{"formula": "low quartz (silicon dioxide)", "case": "Mg_Si-V_O associate, charge -1, spin 1/2, about C1 symmetry, nucleus: O with 2 Si at 1.61 to 1.62 Å, 1.62 Å from the atom with the most spin", "xc": "HSE06", "¹⁷O Fermi contact term [MHz]": -44.6, "¹⁷O anisotropic HFCC A_aniso (A∥ = A_iso + 2A_aniso) [MHz]": -12.7, "¹⁷O quadrupole coupling constant [MHz]": -5.18, "η_EFG": 0.42, "integrated spin magnetization in the atom's Voronoi volume [electrons]": 0.075, "s-projected spin magnetization within the atom's PAW sphere [electrons]": 0.005}
{"formula": "baddeleyite-type hafnium dioxide", "case": "Ru_Hf defect, charge -1, spin 1/2, about C1 symmetry, nucleus: O with 1 Ru at 1.99 Å and 2 Hf at 2.01 to 2.11 Å, 1.99 Å from the atom with the most spin", "xc": "HSE06", "¹⁷O Fermi contact term [MHz]": 0.80, "¹⁷O anisotropic HFCC A_aniso (A∥ = A_iso + 2A_aniso) [MHz]": -6.14, "¹⁷O quadrupole coupling constant [MHz]": -3.53, "η_EFG": 0.55, "integrated spin magnetization in the atom's Voronoi volume [electrons]": 0.032, "PAW-sphere p spin population of the atom [electrons]": 0.016}
{"formula": "theta-aluminium oxide", "sg": "C2/m, No. 12", "case": "F_O defect, charge 0, spin 1/2, on the O site with 3 Al at a mean 1.79 Å, about Cs symmetry, nucleus: O with 4 Al at 1.80 to 1.99 Å, 1.8 Å from the atom with the most spin, mean of 2 alike", "xc": "PBEsol on HSE06 geometries", "remark": "this charge is never the stable one", "¹⁷O Fermi contact term [MHz]": -66.7, "¹⁷O anisotropic HFCC A_aniso (A∥ = A_iso + 2A_aniso) [MHz]": -5.69, "¹⁷O quadrupole coupling constant [MHz]": -0.75, "integrated spin magnetization in the atom's Voronoi volume [electrons]": 0.049}